Calculated properties

## bare α-Al2O3(0001), surface Al atom (bonded to 3 O, and to Cl of the adsorbate; 0.2 Å above the adsorbate-free surface's top heavy atom) beside intact adsorbed SiCl4, coverage 0.73 per nm²
r2SCAN+rVV10 results
remark: at best metastable, as a reacted form is lower
d_Al-O: 1.70 Å
length of the Al-Cl bond to the adsorbed species: 2.48 Å